DFT results

ScZrCoSi2 [C2/m], (001) surface, 8.2 Å film by r²SCAN => density of states within about 0.2 eV of the Fermi level 0.922 states/eV per atom
MgAgCu2 [I4/mmm], (100) surface, 3.8 Å film by r2SCAN+SOC => density of states within about 0.2 eV of the Fermi level 0.414 states/eV per atom
Cu3O6Sr2Y, thin (101)-oriented layer, about 11 Å thick (on the ordered crystal's own axes), with Au for the outermost Cu by r²SCAN => density of states within about 0.2 eV of the Fermi level 0.173 states/eV per atom, spin polarisation near the Fermi level 22.64 %, largest spin moment on one atom 0.572 μB
PdTa2Te6 [C2/m, #12], two-dimensional crystal, 1 layer by rVV10 => density of states within about 0.2 eV of the Fermi level 0.273 states/eV per atom
Co4FeNi [P3m1, #156], (11-20) slab, 6.1 Å film by r²SCAN (remark: doubtful: the cells may differ in a second way, such as a distortion that only some of them made, so their differences needn't come from the stated change) => density of states within about 0.2 eV of the Fermi level 0.836 states/eV per atom, spin polarisation near the Fermi level -61.76 %
As2LaPd2Sr [P-3m1, #164], (11-20) slab, 4.3 Å film by r²SCAN => density of states within about 0.2 eV of the Fermi level 1.159 states/eV per atom
AlMgPt2 [P4/mmm, #123], (110) slab, 10.2 Å film by LDA => density of states within about 0.2 eV of the Fermi level 0.391 states/eV per atom
Co7V3 [C2/m, #12], (100) slab, 18.6 Å film by HSE (remark: doubtful: the cells may be in different spin or electronic states, so their differences needn't come from the stated change) => density of states within about 0.2 eV of the Fermi level 0.420 states/eV per atom
UAsS [P4/nmm] by TM => density of states within about 0.2 eV of the Fermi level 1.335 states/eV per atom, spin polarisation near the Fermi level 83.40 %, largest spin moment on one atom 2.240 μB; vs expt.: ordered moment 1.2 μB (ZrSiS type, for U)
Pd7InSb2 [I4/mmm], (100) surface, 4.0 Å film by HSE => density of states within about 0.2 eV of the Fermi level 0.340 states/eV per atom
Hf2Te3 [R-3], (11-20) surface, 10.3 Å film by r2SCAN+SOC => density of states within about 0.2 eV of the Fermi level 0.423 states/eV per atom
Ag7Cu3 [Amm2, #38], (010) slab, 6.0 Å film by GGA-PBEsol (remark: doubtful) => density of states within about 0.2 eV of the Fermi level 0.337 states/eV per atom
LaRhGe2 [Cmcm], (001) surface, 4.3 Å film by GGA-PBEsol => density of states within about 0.2 eV of the Fermi level 0.854 states/eV per atom
Pt2Rh, thin (001)-oriented layer, about 12 Å thick, with Pd for the outermost Pt by HSE => density of states within about 0.2 eV of the Fermi level 1.179 states/eV per atom
CoSn2, (100) film, about 13 Å thick by LDA => density of states within about 0.2 eV of the Fermi level 0.713 states/eV per atom
IrNb2PdSi2 [Pmc21, #26], (010) slab, 14.6 Å film by GGA-PBEsol => density of states within about 0.2 eV of the Fermi level 0.711 states/eV per atom
Rh3ScY2 [P4/mmm, #123], (110) slab, 9.3 Å film by GGA-PBEsol => density of states within about 0.2 eV of the Fermi level 0.656 states/eV per atom
Mn2FeCo [I-4m2], (100) surface, 3.5 Å film by HSE => density of states within about 0.2 eV of the Fermi level 0.170 states/eV per atom, spin polarisation near the Fermi level 16.86 %, largest spin moment on one atom 4.152 μB
MoNbTaW [P4mm, #99], (110) slab, 6.8 Å film by HSE => density of states within about 0.2 eV of the Fermi level 0.802 states/eV per atom
Al3CoSc3Sn2 [P-62m, #189], (10-10) slab, 6.0 Å film by vdW-DF3-opt1 => density of states within about 0.2 eV of the Fermi level 0.717 states/eV per atom
AuCMn2 [R-3m, #166], (11-20) slab, 5.8 Å film by r²SCAN => density of states within about 0.2 eV of the Fermi level 0.542 states/eV per atom, spin polarisation near the Fermi level -20.80 %, largest spin moment on one atom 3.367 μB
LiO3Re [R3c, #161], (11-20) slab, 7.6 Å film by HSE => density of states within about 0.2 eV of the Fermi level 0.188 states/eV per atom
B6MgSc2 [P6/mmm, #191], (10-10) slab, 4.7 Å film by HSEsol => density of states within about 0.2 eV of the Fermi level 0.327 states/eV per atom
Ge2ScY2 [P4/mbm, #127], (101) slab, 9.1 Å film by GGA-PBEsol => density of states within about 0.2 eV of the Fermi level 0.910 states/eV per atom
C2Ti2V [C2/m, #12], (001) slab, 16.6 Å film by GGA-PBEsol => density of states within about 0.2 eV of the Fermi level 0.707 states/eV per atom
Fe4Ge2Hf [P42/mnm, #136], (100) slab, 10.4 Å film by GGA-PBEsol => density of states within about 0.2 eV of the Fermi level 0.874 states/eV per atom, spin polarisation near the Fermi level 3.75 %, largest spin moment on one atom 2.401 μB
C2NbSi [Pmn21, #31] by r²SCAN => density of states within about 0.2 eV of the Fermi level 0.437 states/eV per atom
TaH2, (111) film, about 10 Å thick by HSE => density of states within about 0.2 eV of the Fermi level 0.391 states/eV per atom
LaLiSn2 [Cmcm, #63], (001) slab, 11.3 Å film by HSE03 => density of states within about 0.2 eV of the Fermi level 0.393 states/eV per atom
BaAu2AgGa [I-4m2], (100) surface, 6.7 Å film by GGA-PBEsol => density of states within about 0.2 eV of the Fermi level 0.400 states/eV per atom
PTeY2 [R-3m, #166] by GAM => density of states within about 0.2 eV of the Fermi level 0.382 states/eV per atom, mean Fermi velocity 5.689 10⁵ m/s
AgCu2Ru [P3m1, #156], (11-20) slab, 8.0 Å film by GGA-PBEsol => density of states within about 0.2 eV of the Fermi level 0.778 states/eV per atom, spin polarisation near the Fermi level 4.07 %